DFT results

We ran transition-state theory on r2SCAN+rVV10 (no better than guessing on published processes) on the initial uptake of tetrakis(dimethylamido)hafnium after the inhibitor bis(dimethylamino)dimethylsilane (100 Pa; a full layer wherever it stays) on bare W(110) versus amorphous Si3N4 with 4.3 NH2 and 4.3 NH per nm² (precursor gas at 10 Pa) (remark: this method missed its lab check on sticking probabilities; first steps on ideal surfaces, not a film's selectivity; one patch of a glass that a learned potential made; the slab has a lower form; this approach missed its lab check on selectivity; uptake on W(110) may be too high) and found that its log10 of the uptake rate on W(110) over that on Si3N4 (150 °C) is -18.0, its log10 of the uptake rate on W(110) over that on Si3N4 (250 °C) is -14.9 and its log10 of the uptake rate on W(110) over that on Si3N4 (350 °C) is -12.6.